| Crystal | Space group | Method | max. atomic moment [μ_B] | μ_0M_s [T] | Absolute DOS spin polarization at EF [%] | Energy of the lowest non-ferromagnetic order relative to the ferromagnetic state [meV per magnetic atom] |
|---|---|---|---|---|---|---|
| GaMnCu₂ | Fm3̄m | r²SCAN | 3.80 | 0.88 | 10 | 50 |